Calculated properties

Formula, System, Functional, Remark, Result
Ge–Ge bond oxidation in Ge(GeH3)3-GeH3 (a germanium cluster model) by H2O2 in aqueous solution, "oxidation in a single elementary step, 1 molar etchant, 3 more waters included explicitly", ωB97M-V/SMD//B3LYP-D4, this method missed its lab check, electronic energy ΔE of the prereaction complex referenced to the free reactants -26.5 kJ/mol; electronic energy of the post-reactive complex measured from the reactants at infinite separation -372.6 kJ/mol
the aqueous cleavage of the Si-Sb bond of SiH2(OH)-SbH2 (a cluster model of antimony-doped silicon) by HF2⁻, "3 further explicit waters, etchant at 1 mol/L, associative path", ωB97M-V/SMD//B3LYP-D4, this method missed its lab check, "electronic energy ΔE of the prereaction complex referenced to the free reactants -41.7 kJ/mol; electronic energy of intermediate 1 (adduct) referenced to the infinitely separated reactants -27.5 kJ/mol; E_elec(TS2, Si–Sb breaking and H transfer) − E_elec(separated reactants) -31.2 kJ/mol; electronic energy of the second intermediate (bond cleaved, new group on the central atom) relative to the separated reactants -44.5 kJ/mol; electronic energy of the third transition state (hydrogen transfer) with respect to the separated reactants -20.9 kJ/mol; electronic energy of the post-reactive complex measured from the reactants at infinite separation -136.4 kJ/mol"
aqueous cleavage of the Ti-N bond of Ti(NH2)3-NHTi(NH2)3 (a cluster model of a nitrogen-rich nitride of Ti) by H3PO4, "3 additional explicit water molecules, 1 M etchant, pathway in which the metal first binds the incoming group", ωB97M-V/SMD//B3LYP-D4, "this method missed its lab check; includes the metal's uptake of water; the metal may hold too few waters; forms with a further bridge, which can be much lower, were left out", "electronic energy ΔE of the prereaction complex referenced to the free reactants -500.7 kJ/mol; electronic energy of transition state 1 (titanium–oxygen bond formation) referenced to the infinitely separated reactants -501.4 kJ/mol; ΔEel of the intermediate vs. separated reactants (scissile bond intact, new non-aqua ligand on the metal) -569.1 kJ/mol; electronic energy of the post-reactive complex measured from the reactants at infinite separation -671.5 kJ/mol"
the aqueous cleavage of the Si-H bond of Si(SiH3)2(OH)-H (a cluster model of silicon) by water, "3 further explicit waters, in pure water, associative path", ωB97M-V/SMD//B3LYP-D4, this method missed its lab check, "electronic energy ΔE of the prereaction complex referenced to the free reactants -33.3 kJ/mol; Eel(TS1) − Eel(separated reactants) for Si–O bond formation with 2 H transfers 45.6 kJ/mol; electronic energy of the adduct intermediate relative to the separated reactants 37.8 kJ/mol; Eel(TS2, Si–H breaking and H transfer) − Eel(separated reactants) 61.2 kJ/mol; electronic energy of the post-reactive complex measured from the reactants at infinite separation -80.2 kJ/mol"